Calculations on beta-RbSmMo2O8 with r2SCAN yield a formation energy of -2.63 eV per atom.
With r2SCAN + SOC, we obtain for Y2TeS2 (space group Immm) a valence spin splitting of 0.00 meV, a valence spin splitting coefficient α of 0.00 eV Å, a conduction spin splitting of 0.00 meV and a conduction spin splitting coefficient α of 0.00 eV Å.
Calculations on Cu1 Pu1 Rb1 Se2 Te1 (space group P21/m) with r2SCAN+rVV10 yield a sizes of spin moments (with spin-orbit coupling, Pu) of 4.20 μB and a net spin moment (with spin-orbit coupling) of 4.06 μB per formula unit.
Calculations on C12H11ClO (space group Cc) with r2SCAN+rVV10 yield an elastic constant (C11) of 24.6 GPa, an elastic constant (C12) of 7.2 GPa, an elastic constant (C13) of 9.4 GPa, an elastic constant (C22) of 35.7 GPa, an elastic constant (C23) of 5.1 GPa and an elastic constant (C33) of 18.1 GPa.
Calculations on La4 Ni1 Zn1 (space group F-43m) with r2SCAN yield an electrons per atom (filled shells, La 5d) of 2.4, a band centre from the Fermi level (filled shells, La 5d) of -1.35 eV, an electrons per atom (filled shells, La 4f) of 0.1, a band centre from the Fermi level (filled shells, La 4f) of -1.15 eV, an electrons per atom (filled shells, Ni 3d) of 8.8 and a band centre from the Fermi level (filled shells, Ni 3d) of -2.18 eV.
Calculations on H4 Mg7 O24 P6 (space group P-1) with r2SCAN yield an electrons per atom (filled shells, H 1s) of 0.4, a band centre from the valence band top (filled shells, H 1s) of -7.68 eV, an electrons per atom (filled shells, P 3p) of 1.1, a band centre from the valence band top (filled shells, P 3p) of -5.18 eV, an electrons per atom (filled shells, O 2p) of 5.2 and a band centre from the valence band top (filled shells, O 2p) of -2.94 eV.
Calculations on Ba2 Mo1 O6 Y1 (space group C2/m) with r2SCAN+U yield an electrons per atom (filled shells, Ba 5p) of 5.9, a band centre from the valence band top (filled shells, Ba 5p) of -12.31 eV, an electrons per atom (filled shells, Y 4d) of 1.3, a band centre from the valence band top (filled shells, Y 4d) of -3.84 eV, an electrons per atom (filled shells, Mo 4d) of 3.4 and a band centre from the valence band top (filled shells, Mo 4d) of -4.83 eV.
Calculations on Ag5 Al5 Sr2 (space group Amm2) with r2SCAN (remark: metallic, and in good metals electrons carry most of the heat) yield a bulk over shear modulus of 1.82, a longitudinal sound speed of 4.48 km/s, a transverse sound speed of 2.52 km/s, a mean sound speed of 2.81 km/s, a Debye temperature of 302 K and a minimum lattice thermal conductivity of 0.69 W/(m K).